Calculated properties

Formula; Symmetry; Theory; Calculated E_gap [eV]
Rb2CdSnTe4; I-42m; PBEsol; 0.71